Calculated properties

Compound  Symmetry  Theory  Atomic volume [Å3/atom]
Co2FeSc2  No. 71  DFT-r2SCAN  15
Ag5Br8Cr  No. 65  r²SCAN+U+rVV10  26